- free-standing single-layer graphene, one impact of a neutral 15 eV Ar atom, 0° incidence along the surface normal, b = 1.10 Å and b = 1.11 Å for two top-layer C atoms, T_s = 0 K, when the projectile feels the largest force: r²SCAN (remark: not checked against measurements; one trajectory, not a mean) potential energy (relative to the slab at rest and the projectile far away) 9.28 eV
- O vacancy with added H near the Al2O3/GaN(0001) interface, 2.7 Å into amorphous Al2O3 from interface 1 (Ga face, (0001), of GaN): r²SCAN (remark: one site in one model; one charge is only metastable; the same calculation in HSE06 missed its lab check) transition level above valence band of GaN (+1/0) 3.51 eV
- adsorbate-free TiN(100), ordered monolayer of the thiol C11H22S (R-SH → RS* + ½ H2, R = undec-10-enyl), packing density 3.74 molecules/nm², 1 per supercell: rev-vdW-DF2 (remark: this kind of calculation missed its lab check; such changes were mostly too negative) change in work function on coating 1.14 eV
- surface step CH2NH* → CH2* + NH* on Al-terminated ZrAl3(110) with the D0₂₃ structure: harmonic transition-state theory on r2SCAN+rVV10//rev-vdW-DF2 (remark: the same calculation in rev-vdW-DF2 missed its lab check on barriers) log10 of the forward rate constant in s⁻¹ (200 °C) 3.9, log10 of the forward rate constant in s⁻¹ (300 °C) 5.6, log10 of the forward rate constant in s⁻¹ (400 °C) 6.9, log10 of the backward rate constant in s⁻¹ (300 °C, per site at unit coverages) -7.8, log10 of the reaction probability per collision from the gas (300 °C) 0.0
- hexagonal vanadium aluminum carbide (V2AlC) [P6_3/mmc], Hf on the vanadium site: PBEsol on r2SCAN geometries (remark: not checked against measurements) solution energy (against bulk Hf and bulk V) 0.37 eV
- Mo(110) with 0.9 I per nm² on its terrace, etch step *MoI + *I → MoI2(g) (the Mo is an adatom, and takes I from the terrace), 1.12 nm² cell: RPBE//r2SCAN+rVV10 (remark: not checked against measurements; a higher saddle may lie on the way; the open-shell product is less sure) overall barrier (largest rise from any state to a later one, desorption included) 5.21 eV
- o-hafnium oxide [Pca2_1], Ti–Zr complex (Ti_Hf–Zr_Hf), charge +1, spin 1/2, about C1 symmetry, nucleus: Hf with 7 O at 2.02 to 2.22 Å, 3.16 Å from the atom with the most spin: DD-PBE0 on HSE06 geometries (remark: hardly checked against measurements for such a metal; a lower, rearranged state exists; the electron may be partly the host's own; the isotropic part lacks core polarization) isotropic ¹⁷⁷Hf hyperfine coupling a -4.24 MHz, axial ¹⁷⁷Hf hyperfine coupling b (A∥ = a + 2b) 0.19 MHz
- gas-phase formation of MoBr3I and SiH2BrI from MoBr4 and SiH2I2 via ligand exchange: PW6B95-D3(BJ)//ωB97X-D3(BJ) (remark: not checked against measurements) reaction enthalpy at 298 K -11.1 kJ/mol
- amorphous indium gallium oxide with an atomic In:Ga ratio of 1:1, O atom (of a hydroxyl; neighbours In at 2.18 Å (which has 5 O), In at 2.18 Å (6 O), In at 2.39 Å (6 O); H at 0.976 Å; 0.98 Å from the defect) at interstitial H (charge +1; as a hydroxyl; nearest metals In at 2.5 Å, In at 2.6 Å, In at 2.7 Å, Ga at 2.8 Å and Ga at 2.8 Å), broadened by 1 eV, energy scale aligned to the experimental peak of ZnO: r2SCAN with a full core hole (remark: not checked against measurements; a learned potential made the glass; includes a lasting rearrangement of the glass) peak cross-section of the O K-edge absorption (1st of 2 peaks) 1.25 Mb, peak cross-section of the O K-edge absorption (2nd of 2 peaks) 1.05 Mb
- reaction Si2H6* → 2 SiH3* on Ni/Si-terminated NiSi(111) precovered with 1.9 dmap per nm², 1.54 nm² cell, dmap: 1-dimethylamino-2-propoxide: rev-vdW-DF2 (remark: the layer has a lower arrangement that the search missed) Si-Si distance in the transition state (breaking bond) 2.70 Å, magnitude of the transition state's imaginary frequency (rigid slab) 154 cm-1, net Bader charge on the adsorbate in the transition state -0.11 e, zero-point correction to the forward barrier -0.04 eV
- In-Ga-Zn oxide (amorphous, 1:3:6 metal atomic ratio), In atom (bonded to 5 O; 2.55 Å from the defect) at interstitial H (charge -1; as a hydroxyl; nearest metals Zn at 2.4 Å, In at 2.6 Å, Ga at 2.6 Å, Ga at 2.6 Å and Zn at 2.7 Å): r²SCAN (remark: not checked against measurements; a learned potential made the glass; metals trap two of the electrons, and in HSE06 such forms are almost never as stable as charge +1; without the cell's charged background, about 0.2 eV higher per unit of positive charge; with the core hole its sign may differ) initial-state In 1s binding-energy shift (relative to its element's mean in the defect-free film) 0.12 eV, initial-state In 1s binding-energy shift (relative to the same atom without the defect) 0.10 eV
- amorphous gallium zinc oxide with an atomic Ga:Zn ratio of 5:1, Ga atom (bonded to 4 O; 2.47 Å from the defect) at interstitial H (charge -1; as a hydroxyl; nearest metals Ga at 2.5 Å, Zn at 2.5 Å, Ga at 2.6 Å, Ga at 2.7 Å and Ga at 2.9 Å): r²SCAN (remark: such values missed their lab check; a learned potential made the glass; metals trap two of the electrons) quadrupole coupling C_Q of ⁷¹Ga -24.9 MHz, field-gradient asymmetry η 0.38
- 2H-MoS2 [P63/mmc], C on S's site next to Se on S's site, 2H polytype, at the measured lattice, charge 0, atom: Se with 3 Mo at 2.55 Å, 1 C at 2.63 Å and 6 S at 3.22 Å, part of the defect: PBEsol ΔSCF on r2SCAN geometries (remark: such values missed their lab check, which had only other elements) core-level Se 3d binding-energy shift (relative to Se on S's site at charge 0) -0.01 eV
- interstitial Ni in amorphous Ta3N5, q = +2, cell-to-cell mean: PBEsol on r2SCAN geometries (remark: not checked against measurements; a learned potential made the glass; an electronic state is unsure; charge or spin leaves the guest in some cells; a lower path may be missing) barrier to migrate 10 Å from its lowest site 1.65 eV
- β-silicon nitride [P6_3/m], Hg on the Si site, charge +1, spin 3/2, about C1 symmetry, nucleus: Hg with 4 N at 2.04 to 2.15 Å, part of the defect, 2.13 Å from the atom with the most spin: r2SCAN on HSE06 geometries (remark: the ground state is unsure; the isotropic part lacks core polarization) isotropic ¹⁹⁹Hg hyperfine coupling a -401 MHz, axial ¹⁹⁹Hg hyperfine coupling b (A∥ = a + 2b) 15.7 MHz
- zinc blende AlN with Li on 4.17% of the cation sites and Ta on 4.17% of the cation sites, stress-free, one quasi-random Al44Li2Ta2N48 cell: r²SCAN (remark: not checked against measurements) lattice constant a 4.399 Å
- cubic boron nitride, Be–C complex (Be_B–C_B), global-minimum configuration found for each charge state: DD-r2SCAN (remark: not checked against measurements) lowest principal value of the elastic dipole (positive if it expands the crystal) (charge 0) 1.8 eV, middle principal value of the elastic dipole (positive if it expands the crystal) (charge 0) 2.6 eV, highest principal value of the elastic dipole (positive if it expands the crystal) (charge 0) 3.6 eV
- ceria (CeO2) [Fm-3m], Sc on the Ce site, M_tot = 1 μ_B at q = 0, M_tot = 0 μ_B at q = -1: HSE06 (remark: the host itself traps this carrier about as well) transition level above valence band (0/-1) 0.80 eV, transition level below conduction band (0/-1) 2.83 eV
- α-cristobalite SiO2(101) with 4.9 single silanols per nm², band of the antisymmetric Mo-Cl stretch of Cl bonded to Mo (the higher in wavenumber of 2 such; one mode per cell) at the reacting site after the step O-MoCl4* + SiH4 → O-MoHCl3* + SiH3Cl (earlier: MoCl5 binds at O-H and loses Cl as HCl), 1.6 nm² cell: PBEsol (remark: not checked against measurements; the product may have lower forms; less sure, as it couples to atoms that were held) infrared intensity (per cell, field normal to the surface) 0.0 km/mol
- NH3-assisted aqueous H2O2 oxidation of Si-H in the Si(SiH3)F2-H model cluster of silicon, stepwise oxidation mechanism, with 3 additional explicit waters, etchant as a preformed complex at 1 M: DLPNO-CCSD(T)/CBS//B3LYP-D4 plus ωB97M-V/SMD solvation (remark: this method missed its lab check) Gibbs energy of the reactant complex relative to the separated reactants (25 °C) 29.5 kJ/mol, Gibbs energy of the first transition state relative to the separated reactants (Si-O forms and H transfer, 25 °C) 34.9 kJ/mol, Gibbs energy of the intermediate relative to the separated reactants (adduct, 25 °C) -9.0 kJ/mol, Gibbs energy of the second transition state relative to the separated reactants (H-O forms, Si-H breaks, O-O breaks and H transfer, 25 °C) 40.7 kJ/mol, Gibbs energy of the product complex relative to the separated reactants (25 °C) -476.6 kJ/mol
- In-Ga-Zn oxide (amorphous, 1:4:1 metal atomic ratio), Ga atom (bonded to 4 O; 3.38 Å from the defect) at an O vacancy with one H 2.5 Å away (charge +1; as H on metal; the missing O was bonded to 3 Ga; the metals nearest to the vacant site are Ga at 1.8 Å, Ga at 2.2 Å, Ga at 2.3 Å, Zn at 2.8 Å and Ga at 3.1 Å): r²SCAN (remark: not checked against measurements; a learned potential made the glass; without the cell's charged background, about 0.2 eV higher per unit of positive charge; with the core hole its sign may differ) initial-state Ga 1s binding-energy shift (relative to its element's mean in the defect-free film) -0.13 eV, initial-state Ga 1s binding-energy shift (relative to the same atom without the defect) 0.28 eV
- Ru-doped Σ27 (115)[1-10] symmetric tilt grain boundary in fcc Cu, solute in place of Cu, solute density per area 1.0 nm⁻²: r²SCAN (remark: may depend on the cell's size) shortest Ru-Cu distance 2.55 Å, Bader charge of the Ru solute -0.21 e, expansion normal to the boundary, relative to the clean one 0.00 Å
- In-Ga-Zn oxide (amorphous, 5:1:3 metal atomic ratio), O atom (neighbours Zn at 2.02 Å (which has 4 O), In at 2.04 Å (4 O), Zn at 2.13 Å (4 O), In at 2.23 Å (6 O); 2.51 Å from the defect) at an O vacancy (charge +2; the missing O was bonded to 2 In and 2 Zn; nearest metals In at 2.1 Å, Zn at 2.2 Å, In at 2.6 Å, Zn at 2.8 Å and In at 3.4 Å), broadened by 1 eV, energy scale aligned to the experimental peak of ZnO: r2SCAN with a full core hole (remark: not checked against measurements; a learned potential made the glass) peak cross-section of the O K-edge absorption (1st of 3 peaks) 1.02 Mb, peak cross-section of the O K-edge absorption (2nd of 3 peaks) 0.64 Mb, peak cross-section of the O K-edge absorption (3rd of 3 peaks) 0.52 Mb
- polar o-Hf0.5Zr0.5O2 with 12.5% of the cations replaced by Sc and 3.12% of the O sites left vacant as compensation, (111) film under 0% biaxial strain, one quasirandom Hf14Zr14Sc4O62 supercell, lowest of the unconstrained polarization-reversal paths found, 32 f.u. reversed: LDA (remark: not checked against measurements) switching barrier 16.4 meV per formula unit